Simulation summary

the reaction AlH3(N(CH3)3)* → AlH3* + N(CH3)3* on Al-terminated θ-CuAl2(001) precovered with 1.1 dmap per nm², 1.83 nm² cell, dmap: 1-dimethylamino-2-propoxide; harmonic transition-state theory on rev-vdW-DF2 (remark: this method missed its lab check on clean surfaces' barriers; the surface itself rearranges; no saddle was found on the path; may be too fast, as any rise to the separated fragments isn't counted); log10(k_f/s⁻¹) at 200 °C: 8.7; log10(k_f/s⁻¹) at 300 °C: 9.8; log10(k_f/s⁻¹) at 400 °C: 10.6; log10(s_r) at 300 °C, with s_r the reactive sticking coefficient without blocking by the layer: 0.0
*SiF₃CH₃ → *SiF₂CH₃ + *F over Mo(110); harmonic transition-state theory on rev-vdW-DF2 (remark: this method missed its lab check on barriers; DFT didn't follow the whole path); log10(k_f/s⁻¹) at 200 °C: 8.2; log10(k_f/s⁻¹) at 300 °C: 8.7; log10(k_f/s⁻¹) at 400 °C: 9.0; log10 of the site-normalized backward rate constant in s⁻¹ at unit coverages, 300 °C: 3.3; reactive sticking coefficient at 300 °C (log10): -4.2
the reaction BN* → B* + N* on Al-terminated γ-TiAl(110); harmonic transition-state theory on optB88-vdW//rev-vdW-DF2 (remark: the same calculation in rev-vdW-DF2 missed its lab check on barriers); log10(k_f/s⁻¹) at 200 °C: 5.3; log10(k_f/s⁻¹) at 300 °C: 6.7; log10(k_f/s⁻¹) at 400 °C: 7.7; log10 of the site-normalized backward rate constant in s⁻¹ at unit coverages, 300 °C: 4.8
reaction Ru(cod)(CO)2* → Ru(cod)(CO)* + CO* on Ru(0001), cod: 1,5-cyclooctadiene; harmonic transition-state theory on optB88-vdW//rev-vdW-DF2 (remark: the same calculation in rev-vdW-DF2 missed its lab check on barriers); log10(k_f/s⁻¹) at 200 °C: 10.6; log10(k_f/s⁻¹) at 300 °C: 11.3; log10(k_f/s⁻¹) at 400 °C: 11.7; log10 of the site-normalized backward rate constant in s⁻¹ at unit coverages, 300 °C: 8.5